DFT results

C_i near SiO$_{2}$/4H-SiC on the polar (0001) and (0001̄) faces (model 3), a-SiO$_{2}$/4H-SiC(000$\bar{1}$) (C face), interface 2, 0.6 Å into the a-SiO$_{2}$, q = +2: 1 C + 1 O neighbours, q = -2: 1 C + 1 H + 1 O + 1 Si neighbours / r²SCAN (remark: one site in one model; includes a wider rearrangement of the stack; the same calculation in HSE06 missed its lab check) / thermodynamic transition level ε(+2/0) relative to the 4H-SiC valence band maximum: 0.30 eV